Computed values

With rVV10, we obtain for vanadium on the W site (next to 6 S) in hexagonal ordered W0.5Mo0.5SSe (P-6m2) (1 in 6) (remark: doubtful) a cell spin magnetic moment of 0.337 μB and a maximum site-projected spin moment of 0.167 μB.
Calculations on Ag_W in wolframite-type magnesium tungstate (P2/c) (1 in 4) with mBJ yield a cell spin magnetic moment of 1 μB and a maximum site-projected spin moment of 0.699 μB.
Calculations on a neutral Hg-on-In antisite in RbHg2InTe4 (I222) (32-atom cell) with DFT-r2SCAN (remark: doubtful) yield a cell spin magnetic moment of 1 μB.
With DFT-PBEsol, we obtain for V_Al^{0} (site 3 of 5) in monoclinic ordered AlP0.8Sb0.2 (Cm) (50-atom cell) a cell spin magnetic moment of 1 μB and a maximum site-projected spin moment of 0.130 μB.
Calculations on V_As^{0} (site 3 of 4) in rhombohedral ordered Ga0.875Al0.125P0.5As0.5 (R3m) (48-atom cell) with SCAN (remark: doubtful) yield a cell spin magnetic moment of 0.999 μB.
Calculations on Sb_Te (next to 3 Hg and 1 Zn) in monoclinic ordered Hg0.5Zn0.5S0.75Te0.25 (Pm) (1 in 4) with OFR2 (remark: doubtful) yield a cell spin magnetic moment of 0.185 μB and a maximum site-projected spin moment of 0.034 μB.
With DFT-r2SCAN, we obtain for S_Cl (site 2 of 2) in rhombohedral LiAgPb2Cl6 (R3) (1 in 18) a cell spin magnetic moment of 1 μB and a maximum site-projected spin moment of 0.338 μB.
With DFT (LDA), we obtain for V_Bi^{0} in rhombohedral YCd2BiO6 (R3) (40-atom cell) a cell spin magnetic moment of 5 μB and a maximum site-projected spin moment of 0.709 μB.
With WC, we obtain for Cl substituting for Te in Ag2ZnSnS3Te (P1) (1 in 5) (remark: doubtful) a cell spin magnetic moment of 0.001 μB and a maximum site-projected spin moment of 0.000 μB.
With DFT-r2SCAN, we obtain for W_Fe in rhombohedral LiLa2FeO6 (R-3) (1 in 4) (remark: not the ground state) a cell spin magnetic moment of 8 μB.
With DFT-r2SCAN, we obtain for As_S (5-fold site) in monoclinic Na2GeS3 (P21/c) (1 in 12) a cell spin magnetic moment of 1 μB and a maximum site-projected spin moment of 0.391 μB.
Calculations on Zr_Ga in beta-gallium(II) sulfide (P63/mmc) (1 in 16) with rVV10 yield a cell spin magnetic moment of 0.999 μB and a maximum site-projected spin moment of 0.358 μB.
Calculations on Ir_Li in lithium niobite (LiNbO2) (25% Ir) with BLYP (remark: doubtful: the moment doesn't fit the electron count, so bands are partly filled on this k-mesh) yield a cell spin magnetic moment of 1.833 μB and a maximum site-projected spin moment of 1.662 μB.
With DFT-PBEsol, we obtain for O_P (site 5 of 5) in monoclinic ordered Ga0.625Al0.375P0.625As0.375 (Pm) (1 in 10) a cell spin magnetic moment of 0.924 μB and a maximum site-projected spin moment of 0.226 μB.
With DFT-r2SCAN, we obtain for Zn_Se^{0} (next to 1 Cd and 3 Mg) in triclinic ordered Mg0.4Cd0.2Zn0.4Se (P1) (30-atom cell) (remark: doubtful) a cell spin magnetic moment of 2 μB.
With DFT-r2SCAN, we obtain for Mg_Bi (site 2 of 2) in triclinic Bi4V2O11 (P-1) (1 in 8) a cell spin magnetic moment of 1 μB and a maximum site-projected spin moment of 0.144 μB.